Relaxed structures from a DFT study of these cases:
- an In vacancy with added H near the interface of amorphous HfO2 on amorphous In2O3
- an In vacancy near the interface of amorphous HfO2 on amorphous In2O3

They can include metastable forms and reference structures, such as a clean host or a free molecule. Learned potentials proposed many of the starting structures, and made any amorphous part.

A periodic cell (Hf40In51O158, charge -2, net moment 1 μB), relaxed in r2SCAN:
249
Lattice="11 0 0 0 11 0 0 0 26.2338" pbc="T T T"
O 10.917 9.51 0.03
O 9.54 7.167 0.233
Hf 7.736 8.209 0.192
O 5.904 9.52 0.192
Hf 5.505 5.574 0.29
O 0.022 4.619 0.398
In 9.873 0.267 0.589
O 1.108 0.843 0.569
O 3.869 6.587 0.605
O 7.766 0.902 0.721
In 1.799 5.78 0.659
O 2.741 3.732 0.988
O 2.862 9.684 1.132
In 5.764 0.393 1.347
In 0.792 2.95 1.419
O 3.804 1.309 1.568
In 4.453 8.394 1.573
O 6.517 7.322 1.705
O 8.703 9.371 1.656
O 9.942 2.008 1.851
In 7.966 2.894 2.018
In 10.708 8.386 1.962
O 5.571 4.694 2.066
O 1.474 7.301 2.175
In 2.164 0.16 2.458
O 6.115 2.074 2.597
In 4.196 3.131 2.661
O 1.024 4.779 2.878
O 8.257 4.752 3.007
O 5.651 10.106 3.071
O 0.233 10.209 3.132
O 1.398 1.963 3.279
In 7.512 9.111 3.32
In 6.507 5.955 3.465
O 4.286 7.517 3.51
In 10.161 5.344 3.629
O 9.886 7.446 3.712
In 10.306 1.384 3.871
In 2.381 6.479 3.854
O 8.269 1.978 4.028
O 3.494 4.563 4.164
In 6.349 0.945 4.492
O 2.737 10.526 4.46
O 4.319 2.06 4.56
O 7.11 7.585 4.587
O 10.431 3.398 4.684
In 1.575 3.619 4.658
O 7.931 10.423 4.865
In 4.305 9.034 5.005
In 0.884 9.649 5.159
O 6.439 4.998 5.405
O 2.29 8.045 5.387
In 8.332 3.531 5.5
O 1.238 5.585 5.573
O 10.69 0.456 5.676
O 9.259 5.445 5.703
In 8.928 7.468 5.702
In 4.817 3.714 5.78
O 5.152 10.801 5.987
In 3.228 0.893 6.053
O 6.694 2.367 6.147
O 1.811 2.538 6.423
O 10.368 8.833 6.449
In 8.992 10.503 6.625
O 4.694 7.975 6.81
In 2.637 6.678 7.048
In 10.764 4.859 7.083
O 4.185 5.175 7.201
In 6.03 6.274 7.182
O 9.633 2.99 7.346
O 7.611 7.788 7.314
O 4.235 2.327 7.389
O 1.889 10.815 7.409
In 0.337 1.489 7.519
In 5.985 1.228 7.728
O 7.44 10.7 8.029
O 1.61 4.952 8.133
O 10.135 6.421 8.34
In 5.869 9.139 8.261
O 10.161 10.958 8.372
In 2.958 3.488 8.527
O 7.337 4.946 8.558
O 1.716 7.596 8.633
In 0.262 9.042 8.591
O 4.64 10.86 8.801
In 8.285 6.941 9.185
O 5.919 7.216 9.2
O 1.538 2.01 9.325
In 8.679 3.302 9.29
In 2.631 0.14 9.469
O 6.587 2.21 9.507
O 9.499 8.715 9.711
O 10.505 4.15 9.795
In 0.733 5.924 9.776
In 8.662 10.668 9.991
In 6.028 4.362 10.146
O 4.029 4.054 10.182
O 1.323 9.829 10.347
O 6.486 9.668 10.362
O 9.332 1.661 10.553
In 5.621 0.571 10.696
In 0.375 2.765 11.085
O 3.655 0.847 11.197
O 7.815 4.049 11.239
O 7.912 7.105 11.262
In 5.685 7.797 11.263
O 0.343 7.066 11.449
O 3.519 7.367 11.372
O 1.62 4.705 11.489
O 5.713 5.704 11.789
In 3.605 5.329 11.945
In 9.607 8.258 11.897
In 1.842 8.525 11.904
O 8.762 10.14 12.018
O 6.64 1.016 12.401
In 8.29 2.34 12.359
O 10.182 3.576 12.742
O 1.203 1.767 12.789
In 3.253 2.012 12.841
In 7.703 5.574 12.785
In 0.184 5.434 13.005
O 4.343 3.673 13.144
O 5.734 8.734 13.193
O 0.079 8.955 13.332
In 7.234 10.21 13.387
O 9.458 6.641 13.458
O 2.964 9.063 13.575
O 9.176 1.586 14.068
O 7.137 3.559 14.057
O 3.945 6.072 14.196
O 1.291 4.149 14.363
O 3.687 0.925 14.534
Hf 0.048 2.497 14.488
O 6.698 6.067 14.556
O 0.827 6.639 14.708
Hf 4.416 8.097 14.697
In 2.042 10.492 14.669
Hf 5.335 4.37 14.79
O 8.44 9.035 14.869
Hf 10.329 8.057 14.986
O 6.866 0.389 15.172
O 0.492 0.598 15.274
Hf 7.939 2.301 15.548
Hf 2.341 5.53 15.519
O 9.638 3.673 15.59
O 1.054 8.86 15.812
O 3.512 3.873 15.917
O 5.912 8.369 15.968
O 3.679 9.818 16.098
Hf 4.861 0.633 16.166
O 5.857 2.673 16.199
O 9.253 6.549 16.29
O 3.211 7.261 16.301
Hf 7.14 6.912 16.377
Hf 8.083 10.192 16.526
O 9.1 0.937 16.631
O 0.821 2.56 16.639
O 5.661 5.42 16.673
O 10.112 9.52 16.886
Hf 9.412 4.757 17.237
Hf 0.088 0.812 17.352
O 1.719 5.138 17.404
Hf 2.354 8.634 17.445
O 8.007 3.305 17.451
O 6.205 10.729 17.466
O 3.636 1.226 17.613
Hf 2.523 3.177 17.624
O 7.857 8.443 17.739
O 1.509 10.453 17.938
Hf 6.212 4.052 17.954
O 7.613 5.692 18.206
O 0.701 7.593 18.213
O 4.377 3.498 18.544
O 10.592 4.521 18.811
Hf 9.938 8.662 18.772
O 8.47 10.444 18.809
O 1.503 1.724 18.974
O 10.084 1.611 19.052
Hf 6.566 9.72 19.117
O 3.235 9.084 19.247
Hf 2.926 0.23 19.377
Hf 1.204 5.885 19.374
O 5.857 7.886 19.418
O 2.118 3.95 19.649
O 3.171 6.294 19.608
O 9.116 7.202 19.873
O 4.981 10.819 19.886
Hf 0.234 2.985 20.119
O 6.146 4.506 20.062
Hf 7.181 6.427 20.162
O 10.493 9.901 20.248
Hf 8.953 0.646 20.412
Hf 4.084 3.731 20.504
O 7.22 1.833 20.586
Hf 4.061 7.676 20.56
O 0.563 7.437 20.735
O 3.66 1.763 20.796
O 7.184 10.279 21.055
O 0.288 4.957 21.217
O 1.944 10.783 21.214
O 9.583 2.545 21.34
O 8.428 5.183 21.298
Hf 5.632 0.826 21.522
O 5.526 6.648 21.542
Hf 0.861 9.138 21.746
Hf 7.464 3.521 21.812
Hf 9.912 6.574 21.84
O 1.093 2.512 22.002
O 3.206 4.766 21.996
O 7.839 7.652 21.955
O 5.387 2.898 22.135
O 2.824 8.074 22.09
O 9.35 0.159 22.354
O 10.04 8.565 22.659
O 4.28 10.957 22.717
Hf 2.484 1.094 22.819
Hf 8.068 9.594 22.863
Hf 1.322 4.483 23.037
O 6.501 4.783 23.235
Hf 10.253 1.827 23.262
O 0.6 6.468 23.299
Hf 6.598 6.797 23.379
O 6.813 0.332 23.51
O 8.22 2.775 23.483
Hf 4.468 4.43 23.609
O 6.204 8.831 23.629
O 0.825 0.623 23.798
O 3.017 2.848 23.822
O 1.191 9.054 23.838
O 9.122 6.33 23.873
O 10.751 3.692 24.015
Hf 2.679 7.332 24.045
O 4.647 6.445 24.052
O 2.534 5.265 24.504
Hf 5.074 10.32 24.517
Hf 10.505 7.903 24.695
O 8.622 9.069 24.798
O 3.16 0.439 24.862
O 3.578 8.939 24.9
O 9.392 1.138 24.994
Hf 7.47 1.797 25.084
In 9.419 4.825 25.34
O 4.979 3.93 25.521
O 6.913 6.596 25.466
O 5.511 1.175 25.55
O 1.332 7.429 25.642
Hf 1.846 10.074 25.593
In 3.556 2.265 25.867
O 7.9 3.601 26.161

A periodic cell (Hf40In51O158, charge -2, net moment 1 μB), relaxed in r2SCAN:
249
Lattice="11 0 0 0 11 0 0 0 26.2338" pbc="T T T"
O 10.908 9.519 0.035
O 9.527 7.172 0.239
Hf 7.725 8.211 0.188
O 5.882 9.525 0.214
Hf 5.521 5.564 0.299
O 0.011 4.626 0.422
In 9.862 0.273 0.597
O 1.099 0.852 0.578
In 1.807 5.778 0.634
O 3.878 6.571 0.605
O 7.755 0.911 0.733
O 2.736 3.735 0.999
O 2.853 9.686 1.132
In 5.755 0.398 1.364
In 0.787 2.953 1.429
O 3.798 1.316 1.584
In 4.436 8.384 1.558
O 6.518 7.315 1.703
O 8.7 9.375 1.654
O 9.936 2.012 1.866
In 10.713 8.378 1.944
In 7.96 2.899 2.027
O 5.581 4.688 2.078
O 1.484 7.293 2.168
In 2.16 0.164 2.457
O 6.115 2.076 2.616
In 4.198 3.135 2.672
O 1.031 4.778 2.899
O 8.257 4.749 3.035
O 5.657 10.128 3.104
O 0.236 10.2 3.128
O 1.396 1.964 3.292
In 7.511 9.125 3.313
In 6.503 5.964 3.47
O 4.291 7.523 3.506
In 10.166 5.339 3.63
O 9.914 7.443 3.711
In 10.307 1.392 3.884
In 2.386 6.479 3.856
O 8.274 1.984 4.046
O 3.508 4.568 4.176
In 6.363 0.944 4.505
O 2.747 10.524 4.459
O 4.326 2.066 4.574
O 7.121 7.594 4.578
O 10.438 3.404 4.705
In 1.586 3.624 4.666
O 7.96 10.421 4.865
In 4.323 9.037 5.006
In 0.893 9.639 5.133
O 6.444 5.008 5.413
O 2.309 8.047 5.402
In 8.337 3.548 5.506
O 1.264 5.591 5.594
O 10.719 0.458 5.682
O 9.274 5.457 5.719
In 8.948 7.482 5.675
In 4.829 3.713 5.795
In 3.237 0.899 6.044
O 5.163 10.803 6.002
O 6.7 2.382 6.159
O 1.829 2.556 6.434
O 10.4 8.832 6.45
In 9.021 10.506 6.626
O 4.724 7.97 6.813
In 10.79 4.865 7.086
In 2.657 6.689 7.072
O 4.202 5.171 7.224
In 6.055 6.272 7.187
O 7.652 7.792 7.298
O 4.244 2.309 7.415
O 9.66 2.995 7.365
O 1.922 10.838 7.422
In 0.357 1.498 7.526
In 6.008 1.226 7.738
O 7.471 10.708 8.011
O 1.625 4.976 8.159
In 5.939 9.145 8.24
O 10.184 6.422 8.36
O 10.186 10.956 8.38
In 2.985 3.519 8.529
O 7.358 4.941 8.559
In 0.3 9.064 8.572
O 1.757 7.615 8.685
O 4.705 10.826 8.839
In 8.324 6.934 9.162
O 5.994 7.245 9.194
O 1.558 2.045 9.329
In 8.705 3.282 9.303
In 2.693 0.213 9.44
O 6.615 2.201 9.517
O 9.563 8.698 9.737
O 10.514 4.16 9.834
In 0.745 5.927 9.814
In 8.723 10.637 10.044
O 4.058 4.05 10.194
In 6.061 4.338 10.157
O 1.37 9.902 10.304
O 6.646 9.69 10.378
O 9.366 1.631 10.57
In 5.674 0.552 10.716
In 0.393 2.767 11.104
O 3.705 0.866 11.195
O 7.849 4.013 11.237
O 7.963 7.05 11.24
O 3.682 7.317 11.226
In 5.813 7.77 11.267
O 1.646 4.734 11.507
O 0.484 7.148 11.503
In 2.093 8.524 11.64
O 5.775 5.672 11.808
In 9.655 8.157 11.909
In 3.657 5.32 11.959
O 8.915 10.072 12.118
O 6.75 0.935 12.392
In 8.33 2.328 12.38
O 1.2 1.733 12.782
In 3.241 2.02 12.843
O 10.2 3.58 12.759
In 7.751 5.518 12.809
In 0.22 5.435 13.049
O 4.371 3.653 13.147
O 5.753 8.737 13.169
O 9.481 6.623 13.441
O 2.936 9.046 13.45
O 10.99 9.095 13.428
In 7.302 10.16 13.432
O 7.146 3.52 14.044
O 9.195 1.57 14.089
O 3.936 6.087 14.15
O 1.336 4.116 14.356
O 3.657 0.903 14.511
Hf 0.059 2.512 14.516
O 6.739 6.016 14.576
In 1.986 10.471 14.572
O 0.788 6.631 14.728
Hf 4.388 8.128 14.69
Hf 5.351 4.355 14.796
O 8.488 9.015 14.914
O 6.863 0.369 15.181
Hf 10.375 8.071 15.229
O 0.508 0.634 15.29
Hf 2.347 5.543 15.511
Hf 7.938 2.272 15.557
O 9.622 3.676 15.594
O 1.122 8.947 15.749
O 3.519 3.887 15.92
O 5.937 8.367 15.898
O 3.702 9.798 16.014
Hf 4.838 0.613 16.144
O 5.85 2.668 16.184
O 9.253 6.558 16.334
O 3.261 7.236 16.299
Hf 7.125 6.905 16.39
Hf 8.057 10.169 16.575
O 9.086 0.916 16.652
O 0.789 2.587 16.664
O 5.652 5.415 16.681
O 10.024 9.479 16.963
Hf 9.39 4.74 17.253
Hf 2.285 8.655 17.325
Hf 0.08 0.812 17.357
O 1.714 5.14 17.393
O 7.989 3.284 17.46
O 6.158 10.715 17.477
O 3.599 1.2 17.583
Hf 2.512 3.177 17.618
O 7.782 8.426 17.774
Hf 6.196 4.04 17.96
O 1.452 10.45 17.998
O 0.664 7.569 18.138
O 7.602 5.671 18.217
O 4.368 3.462 18.548
O 10.577 4.522 18.812
Hf 9.942 8.665 18.829
O 8.421 10.443 18.843
O 1.492 1.734 18.976
O 10.068 1.611 19.062
Hf 6.526 9.716 19.136
O 3.2 9.076 19.195
Hf 1.19 5.893 19.343
Hf 2.892 0.213 19.369
O 5.815 7.88 19.416
O 2.097 3.956 19.64
O 3.152 6.266 19.623
O 9.07 7.207 19.89
O 4.94 10.812 19.903
Hf 0.221 2.988 20.119
O 6.112 4.515 20.064
Hf 7.143 6.433 20.165
O 10.461 9.94 20.285
Hf 8.93 0.655 20.423
Hf 4.056 3.742 20.502
Hf 4.013 7.698 20.521
O 7.193 1.846 20.598
O 0.506 7.482 20.663
O 3.64 1.772 20.806
O 7.14 10.289 21.082
O 0.27 4.979 21.209
O 1.927 10.788 21.221
O 9.565 2.557 21.347
O 8.398 5.192 21.306
Hf 5.598 0.839 21.52
O 5.484 6.67 21.537
Hf 0.843 9.148 21.747
Hf 7.439 3.531 21.826
Hf 9.888 6.582 21.831
O 1.076 2.527 22.005
O 3.18 4.767 22.006
O 7.807 7.66 21.971
O 5.362 2.914 22.144
O 2.785 8.09 22.069
O 9.315 0.179 22.375
O 10.017 8.572 22.656
O 4.265 10.971 22.734
Hf 2.468 1.107 22.821
Hf 8.044 9.606 22.873
Hf 1.302 4.501 23.029
O 6.475 4.8 23.242
Hf 10.235 1.842 23.268
O 0.619 6.505 23.258
Hf 6.536 6.819 23.364
O 6.798 0.344 23.544
O 8.201 2.794 23.497
Hf 4.444 4.433 23.612
O 6.185 8.849 23.655
O 0.808 0.639 23.801
O 3.003 2.853 23.833
O 1.169 9.073 23.838
O 9.156 6.336 23.882
O 10.738 3.71 24.02
O 4.601 6.458 24.033
Hf 2.65 7.342 24.026
O 2.501 5.272 24.517
Hf 5.055 10.338 24.532
Hf 10.489 7.913 24.687
O 8.617 9.083 24.806
O 3.143 0.45 24.874
O 3.555 8.946 24.895
O 9.383 1.165 25.011
Hf 7.454 1.805 25.093
In 9.412 4.832 25.353
O 4.965 3.938 25.524
O 6.894 6.609 25.452
O 5.494 1.187 25.574
O 1.313 7.434 25.636
Hf 1.832 10.081 25.591
In 3.544 2.271 25.876
O 7.878 3.625 26.179

A periodic cell (Hf40In51O158, charge -1, net moment 2 μB), relaxed in r2SCAN:
249
Lattice="11 0 0 0 11 0 0 0 26.2338" pbc="T T T"
O 10.908 9.513 0.033
O 9.527 7.171 0.245
Hf 7.725 8.206 0.201
O 5.882 9.522 0.206
Hf 5.487 5.572 0.286
O 0 4.621 0.425
In 9.857 0.267 0.596
O 1.099 0.851 0.567
O 3.851 6.582 0.611
O 7.754 0.904 0.728
In 1.782 5.782 0.695
O 2.733 3.736 0.992
O 2.851 9.696 1.127
In 5.755 0.399 1.357
In 0.788 2.942 1.41
O 3.801 1.32 1.576
In 4.429 8.392 1.564
O 6.504 7.332 1.71
O 8.7 9.38 1.656
O 9.936 2.009 1.857
In 7.963 2.901 2.022
In 10.712 8.397 1.954
O 5.573 4.701 2.066
O 1.487 7.33 2.194
In 2.164 0.171 2.455
O 6.117 2.082 2.605
In 4.2 3.143 2.665
O 1.04 4.808 2.885
O 8.25 4.75 3.04
O 5.655 10.138 3.103
O 0.235 10.221 3.131
O 1.4 1.978 3.281
In 7.506 9.132 3.316
In 6.495 5.974 3.464
O 4.292 7.534 3.516
In 10.163 5.352 3.613
O 9.906 7.453 3.708
In 10.312 1.401 3.877
In 2.392 6.5 3.874
O 8.279 1.991 4.04
O 3.512 4.578 4.173
In 6.367 0.957 4.496
O 2.751 10.537 4.457
O 4.334 2.077 4.569
O 7.116 7.601 4.581
O 10.444 3.421 4.69
In 1.59 3.638 4.653
O 7.958 10.43 4.866
In 4.329 9.05 5.012
In 0.899 9.657 5.135
O 6.445 5.021 5.412
O 2.315 8.068 5.422
In 8.34 3.567 5.487
O 1.28 5.604 5.597
O 10.722 0.476 5.681
O 9.278 5.472 5.713
In 8.947 7.497 5.67
In 4.83 3.726 5.791
In 3.242 0.916 6.035
O 5.169 10.816 6.002
O 6.709 2.396 6.152
O 1.837 2.576 6.43
O 10.402 8.848 6.45
In 9.024 10.525 6.619
O 4.729 7.978 6.823
In 10.801 4.891 7.07
In 2.671 6.709 7.084
O 4.211 5.18 7.236
In 6.066 6.282 7.18
O 7.657 7.804 7.3
O 4.25 2.319 7.414
O 9.682 3.022 7.37
O 1.923 10.855 7.416
In 0.362 1.52 7.52
In 6.016 1.237 7.724
O 7.48 10.719 8.019
O 1.63 4.995 8.165
In 5.949 9.152 8.238
O 10.191 6.445 8.353
O 10.191 10.976 8.376
In 2.994 3.538 8.521
O 7.371 4.953 8.566
In 0.3 9.081 8.559
O 1.767 7.638 8.702
O 4.713 10.835 8.831
In 8.331 6.945 9.164
O 6.015 7.251 9.202
O 1.563 2.066 9.336
In 8.72 3.306 9.299
In 2.695 0.226 9.42
O 6.628 2.21 9.511
O 9.564 8.717 9.736
In 0.747 5.957 9.805
O 10.509 4.204 9.869
In 8.729 10.664 10.027
O 4.065 4.038 10.206
In 6.068 4.344 10.152
O 1.362 9.928 10.301
O 6.649 9.694 10.389
O 9.382 1.655 10.574
In 5.684 0.561 10.692
In 0.405 2.799 11.105
O 3.709 0.823 11.193
O 7.851 4.026 11.245
O 3.695 7.325 11.235
O 7.99 7.057 11.264
In 5.824 7.778 11.266
O 1.655 4.766 11.516
O 0.483 7.177 11.51
In 2.112 8.547 11.607
O 5.785 5.681 11.812
In 9.66 8.205 11.894
In 3.67 5.326 11.952
O 8.896 10.112 12.113
O 6.717 0.972 12.394
In 8.328 2.334 12.372
O 1.236 1.841 12.821
In 3.299 1.989 12.824
O 10.199 3.614 12.771
In 7.764 5.524 12.809
In 0.222 5.481 13.006
O 4.356 3.665 13.157
O 5.735 8.745 13.174
O 10.942 9.129 13.445
In 7.267 10.184 13.405
O 9.507 6.658 13.484
O 2.903 9.041 13.454
O 7.146 3.512 14.048
O 9.206 1.589 14.086
O 3.954 6.093 14.172
O 1.223 4.267 14.431
O 3.674 0.891 14.509
Hf 0.042 2.518 14.509
O 6.763 6.007 14.583
In 2 10.461 14.605
O 0.86 6.764 14.724
Hf 4.377 8.132 14.676
Hf 5.363 4.349 14.792
O 8.42 9.012 14.895
O 6.865 0.373 15.179
Hf 10.245 8.047 15.198
O 0.494 0.601 15.274
Hf 7.934 2.275 15.563
O 9.608 3.665 15.621
Hf 2.389 5.541 15.552
O 1.082 8.806 15.724
O 3.502 3.87 15.905
O 5.896 8.351 15.916
O 3.655 9.795 16.019
Hf 4.838 0.617 16.151
O 5.842 2.663 16.182
O 9.238 6.542 16.331
O 3.262 7.251 16.32
Hf 7.091 6.897 16.401
O 9.095 0.905 16.64
O 0.811 2.571 16.627
Hf 8.045 10.178 16.567
O 5.63 5.402 16.678
O 10.027 9.435 16.904
Hf 0.087 0.821 17.35
Hf 9.365 4.729 17.277
O 1.733 5.136 17.413
Hf 2.312 8.614 17.409
O 7.974 3.262 17.478
O 6.156 10.702 17.47
O 3.61 1.199 17.593
Hf 2.51 3.165 17.633
O 7.782 8.418 17.756
O 1.473 10.433 17.907
Hf 6.186 4.034 17.969
O 7.586 5.664 18.217
O 0.672 7.569 18.178
O 4.359 3.464 18.546
O 10.582 4.501 18.805
Hf 9.919 8.648 18.81
O 8.432 10.425 18.816
O 1.486 1.709 18.954
O 10.068 1.598 19.052
Hf 6.528 9.698 19.133
O 3.199 9.066 19.214
Hf 2.902 0.203 19.375
Hf 1.188 5.874 19.378
O 5.816 7.865 19.421
O 2.098 3.931 19.646
O 3.145 6.278 19.62
O 9.073 7.192 19.879
O 4.944 10.79 19.9
Hf 0.217 2.969 20.126
O 6.108 4.499 20.067
Hf 7.142 6.417 20.185
O 10.469 9.909 20.259
Hf 8.929 0.637 20.414
Hf 4.063 3.71 20.512
O 7.195 1.823 20.588
Hf 4.026 7.674 20.56
O 0.518 7.446 20.702
O 3.636 1.743 20.794
O 7.157 10.264 21.062
O 0.269 4.951 21.209
O 1.923 10.768 21.206
O 9.564 2.533 21.341
O 8.405 5.167 21.295
Hf 5.612 0.81 21.532
O 5.489 6.653 21.553
Hf 7.442 3.508 21.822
Hf 9.886 6.563 21.845
Hf 0.84 9.128 21.756
O 1.075 2.501 22
O 3.188 4.752 21.992
O 7.812 7.634 21.966
O 5.363 2.884 22.138
O 2.786 8.066 22.089
O 9.323 0.153 22.358
O 10.015 8.555 22.658
O 4.257 10.942 22.722
Hf 2.471 1.088 22.819
Hf 8.046 9.586 22.871
Hf 1.306 4.477 23.036
O 6.476 4.781 23.228
Hf 10.235 1.815 23.266
O 0.59 6.466 23.281
Hf 6.566 6.795 23.393
O 6.789 0.329 23.51
O 8.207 2.773 23.489
Hf 4.444 4.424 23.612
O 6.185 8.829 23.641
O 0.811 0.607 23.794
O 2.997 2.84 23.822
O 1.167 9.043 23.847
O 9.119 6.319 23.881
O 10.742 3.681 24.021
O 4.624 6.439 24.067
Hf 2.651 7.323 24.054
O 2.517 5.256 24.496
Hf 5.055 10.318 24.528
Hf 10.484 7.896 24.7
O 8.607 9.063 24.802
O 3.147 0.443 24.864
O 3.553 8.937 24.902
O 9.376 1.131 24.997
Hf 7.454 1.795 25.092
In 9.412 4.812 25.345
O 4.966 3.925 25.521
O 6.899 6.593 25.472
O 5.498 1.172 25.557
O 1.304 7.402 25.648
Hf 1.829 10.084 25.587
In 3.545 2.265 25.871
O 7.889 3.599 26.167

A periodic cell (Hf40In51O158, charge +1), relaxed in r2SCAN:
249
Lattice="11 0 0 0 11 0 0 0 26.2338" pbc="T T T"
O 10.908 9.497 0.016
O 9.55 7.134 0.229
Hf 7.74 8.168 0.196
O 5.886 9.473 0.235
Hf 5.621 5.483 0.339
O 0.036 4.602 0.444
O 3.943 6.469 0.537
In 9.874 0.251 0.606
O 1.109 0.823 0.578
In 1.857 5.725 0.56
O 7.768 0.893 0.743
O 2.762 3.694 1.002
O 2.848 9.656 1.122
In 5.769 0.344 1.38
In 0.814 2.925 1.437
In 4.393 8.297 1.452
O 3.819 1.271 1.589
O 6.556 7.206 1.671
O 8.71 9.329 1.657
O 9.959 1.989 1.88
In 10.749 8.316 1.901
In 7.973 2.84 2.052
O 5.603 4.602 2.114
O 1.527 7.228 2.105
In 2.173 0.132 2.454
O 6.134 2.009 2.649
In 4.218 3.053 2.712
O 1.059 4.735 2.945
O 8.269 4.665 3.115
O 0.243 10.161 3.088
O 5.666 10.112 3.176
O 1.428 1.932 3.302
In 7.514 9.095 3.306
O 4.292 7.438 3.411
In 6.499 5.904 3.48
In 10.187 5.3 3.639
O 10.005 7.416 3.72
In 2.387 6.395 3.809
In 10.344 1.364 3.892
O 8.302 1.902 4.074
O 3.538 4.463 4.216
In 6.392 0.876 4.537
O 7.145 7.539 4.535
O 2.743 10.486 4.474
O 4.391 1.935 4.645
O 10.454 3.362 4.748
In 1.596 3.571 4.703
In 4.279 8.961 4.875
O 7.939 10.336 4.923
In 0.86 9.546 5.052
O 2.284 7.986 5.325
O 6.445 4.94 5.431
In 8.346 3.526 5.473
O 1.297 5.542 5.622
In 8.967 7.474 5.635
O 10.78 0.423 5.688
O 9.282 5.446 5.724
In 4.842 3.628 5.835
In 3.256 0.807 6.091
O 5.17 10.591 6.128
O 6.739 2.317 6.191
O 1.896 2.514 6.471
O 10.41 8.816 6.469
In 9.061 10.512 6.622
O 4.663 7.791 6.662
In 2.659 6.645 7.041
In 10.784 4.896 7.096
In 6.063 6.215 7.17
O 7.62 7.783 7.208
O 4.22 5.079 7.296
O 9.685 3.021 7.425
In 0.391 1.523 7.542
O 4.264 2.208 7.49
O 1.962 10.807 7.521
In 6.076 1.242 7.819
In 5.85 9.2 7.817
O 7.503 10.67 8.061
O 1.616 4.96 8.189
O 10.131 6.418 8.418
O 10.215 10.994 8.368
In 3.008 3.515 8.538
In 0.379 9.133 8.548
O 7.297 5.039 8.62
O 1.75 7.604 8.662
O 4.85 10.764 8.969
In 8.27 7.059 9.123
O 6.024 7.582 9.16
In 8.746 3.367 9.348
O 1.593 2.043 9.385
In 2.78 0.222 9.469
O 6.699 2.239 9.561
In 0.742 5.957 9.814
O 9.591 8.786 9.771
O 10.536 4.191 9.939
In 8.768 10.736 9.972
In 6.039 4.323 10.182
O 4.045 3.961 10.275
O 1.375 9.956 10.323
O 9.391 1.657 10.629
In 5.766 0.604 10.774
O 6.981 9.886 10.94
In 0.47 2.777 11.142
O 3.772 0.802 11.24
O 7.921 7.111 11.235
O 3.659 7.396 11.246
In 5.778 7.893 11.218
O 7.838 4.083 11.28
O 1.664 4.784 11.542
O 0.471 7.173 11.546
O 5.741 5.777 11.72
In 2.069 8.581 11.651
In 9.623 8.119 11.827
In 3.653 5.395 11.956
In 8.351 2.416 12.412
O 9.107 10.152 12.383
O 6.689 1.135 12.522
In 3.408 2.101 12.765
O 10.266 3.572 12.778
In 7.623 5.587 12.817
O 1.356 1.782 12.89
In 0.213 5.481 13.033
O 4.429 3.765 13.15
O 5.596 8.776 13.171
In 7.114 10.214 13.348
O 9.422 6.615 13.43
O 10.172 10.398 13.351
O 2.748 9.089 13.532
O 10.841 9.134 13.487
O 9.224 1.644 14.107
O 7.173 3.617 14.148
O 3.837 6.137 14.162
O 1.217 4.262 14.419
O 3.882 0.985 14.454
Hf 0.074 2.533 14.535
In 2.158 10.76 14.515
O 6.591 6.108 14.568
Hf 4.263 8.14 14.663
O 0.739 6.861 14.801
Hf 5.32 4.39 14.854
O 8.244 8.915 14.854
O 6.924 0.38 15.178
Hf 10.036 7.867 15.161
O 0.53 0.574 15.306
Hf 2.273 5.601 15.539
Hf 7.958 2.288 15.575
O 9.648 3.647 15.685
O 3.488 3.945 15.915
O 5.689 8.356 15.998
O 3.477 9.873 16.019
Hf 4.912 0.705 16.186
O 5.83 2.654 16.21
O 9.087 6.457 16.271
O 3.072 7.348 16.264
Hf 6.967 6.948 16.417
Hf 8.109 10.173 16.513
O 9.17 0.891 16.63
O 0.88 2.594 16.608
O 5.597 5.408 16.733
O 10.101 9.241 16.729
Hf 9.325 4.72 17.319
Hf 0.127 0.911 17.385
O 1.71 5.16 17.416
O 7.965 3.24 17.509
Hf 2.374 8.73 17.497
O 6.226 10.752 17.452
O 3.614 1.209 17.594
Hf 2.538 3.233 17.643
O 7.765 8.451 17.685
O 1.392 10.431 17.949
Hf 6.198 4.042 18.02
O 0.734 7.625 18.118
O 7.571 5.677 18.237
O 4.378 3.451 18.569
O 10.587 4.54 18.813
Hf 9.992 8.679 18.802
O 8.539 10.405 18.768
O 1.516 1.76 18.961
O 10.086 1.658 19.056
Hf 6.592 9.728 19.109
O 3.297 9.135 19.18
Hf 2.951 0.283 19.414
Hf 1.214 5.91 19.358
O 5.86 7.909 19.403
O 3.161 6.362 19.569
O 2.128 3.988 19.653
O 9.078 7.266 19.843
O 5.003 10.833 19.896
O 6.119 4.506 20.089
Hf 0.237 3.017 20.15
Hf 7.167 6.443 20.19
O 10.505 9.951 20.263
Hf 8.974 0.646 20.417
Hf 4.093 3.722 20.538
O 7.234 1.84 20.593
O 0.509 7.492 20.637
Hf 4.075 7.704 20.552
O 3.651 1.76 20.808
O 7.231 10.28 21.03
O 0.293 4.978 21.206
O 1.95 10.79 21.2
O 8.447 5.18 21.257
O 9.592 2.547 21.36
O 5.51 6.671 21.509
Hf 5.667 0.821 21.553
Hf 0.861 9.154 21.746
Hf 7.48 3.526 21.826
Hf 9.912 6.579 21.834
O 1.105 2.528 22.004
O 3.212 4.775 21.999
O 7.834 7.628 21.97
O 2.799 8.111 22.041
O 5.392 2.886 22.145
O 9.349 0.171 22.366
O 10.035 8.569 22.644
O 4.278 10.958 22.721
Hf 2.49 1.104 22.834
Hf 8.078 9.595 22.869
Hf 1.328 4.489 23.035
O 6.489 4.809 23.196
O 0.661 6.508 23.226
Hf 10.251 1.835 23.288
Hf 6.542 6.823 23.379
O 6.808 0.348 23.495
O 8.218 2.8 23.512
Hf 4.47 4.431 23.622
O 6.194 8.856 23.612
O 0.827 0.634 23.804
O 3.025 2.851 23.826
O 1.189 9.073 23.825
O 9.212 6.311 23.872
O 10.768 3.704 24.028
O 4.601 6.466 23.96
Hf 2.663 7.342 24.006
O 2.524 5.264 24.522
Hf 5.063 10.324 24.519
Hf 10.509 7.9 24.677
O 8.613 9.041 24.792
O 3.162 0.443 24.867
O 3.571 8.933 24.899
O 9.383 1.15 25.017
Hf 7.465 1.812 25.11
In 9.44 4.825 25.375
O 6.918 6.574 25.424
O 5.021 3.898 25.508
O 5.523 1.14 25.578
O 1.331 7.42 25.615
Hf 1.833 10.081 25.584
In 3.581 2.252 25.881
O 7.876 3.631 26.206
